Simulation summary

We ran LDA on r2SCAN+rVV10 geometries on a freestanding HfO2 membrane with (001) faces and 3 cation layers, derived from the polar oIII polymorph (Pca2_1) (polar axis c, with 2 H2O taken up on each face and 1 × (H⁺ taken off on the positive face and H⁺ added on the negative face) per 26 Å² cell) (remark: not checked against measurements; sensitive to the arrangement of H) and found that its vacuum level at the polarization's positive face minus that at its negative face is 0.46 eV.
We ran r2SCAN+rVV10 on a freestanding Hf0.5Zr0.5O2 membrane with (001) faces and 3 cation layers, derived from the polar oIII polymorph (Pca2_1) (polar axis c, Hf and Zr in alternate planes, with 2 H2O taken up on each face and 1 × (H⁺ taken off on the positive face and H⁺ added on the negative face) per 26 Å² cell) (remark: not checked against measurements; sensitive to the arrangement of H) and found that its vacuum level at the polarization's positive face minus that at its negative face is 0.46 eV and its change in ionisation energy from the bare film (from the bulk band edge, mean of both faces) is -1.59 eV.
When a free-standing (011) film of 8 cation layers cut from polar orthorhombic (Pca21) ZrO2 (polar axis c, with 1 HCl taken up on each face per 38 Å² cell) is calculated with r2SCAN on r2SCAN+rVV10 geometries (remark: not checked against measurements; it may have no barrier to the lower form; sensitive to the arrangement of H; only metastable), the vacuum level at the polarization's positive face minus that at its negative face is -1.82 eV.